SG4 run on Ca4Mg (I4/m), neutral V_{Mg}, simulation box of 25 atoms finished: density of states N(E) averaged over approximately EF ± 0.4 eV = 1.191 states/eV per atom